Calculated properties

[r2SCAN] the Σ43 (335)[1-10] symmetric tilt grain boundary in fluorite CoSi2 (remark: not checked against measurements; may include another fault beside the boundary; a lower structure may exist; may depend on the cell's size): W_sep = 2.81 J m-2
[PBEsol] Σ17 STGB with boundary plane (223) and tilt axis [1-10] in cubic rock-salt TiN (remark: not checked against measurements): W_sep = 4.08 J m-2
[RPBE] the Σ51 (551)[1-10] symmetric tilt grain boundary in CsCl-type RhAl (remark: not checked against measurements): W_sep = 2.33 J m-2
[PBEsol] Σ29 (730)[001] symmetric tilt grain boundary in bcc Nb (remark: not checked against measurements; may depend on the cell's size): W_sep = 3.76 J m-2
[RPBE] Σ55 (9-52)[11-2] symmetric tilt grain boundary in fcc Cu (remark: not checked against measurements; may depend on the cell's size): W_sep = 2.07 J m-2
[r2SCAN] C54 TiSi2(001)/TiSi2(001) interface with 6.8 Cl atoms/nm², bottom layer first, close-packed atomic rows parallel, lattice parameters ordered a < b < c (remark: this method missed its lab check; an idealized interface; the parted faces rebuild; a lower structure may exist): smallest work of separation among the possible fracture planes = 0.43 J m-2
[r2SCAN] Σ7 (321)[-111] symmetric tilt grain boundary in rock-salt MgO (remark: not checked against measurements): W_sep = 2.17 J m-2
[r2SCAN] Σ85 (13 1 0)[001] symmetric tilt grain boundary in bcc Mo (remark: not checked against measurements; may depend on the cell's size): W_sep = 5.76 J m-2
[RPBE] fcc Ir Σ17 [001](410) symmetric tilt GB (remark: not checked against measurements): W_sep = 3.70 J m-2
[r2SCAN] Σ73 (11 -3 4)[11-2] symmetric tilt grain boundary in bcc W (remark: not checked against measurements): W_sep = 5.28 J m-2
[RPBE] the Σ3 (441)/(225)[1-10] asymmetric tilt grain boundary in fcc Ag (remark: not checked against measurements): W_sep = 1.14 J m-2
[r2SCAN] Σ15 (5-12)[11-2] symmetric tilt grain boundary in fcc Al (remark: not checked against measurements): W_sep = 1.64 J m-2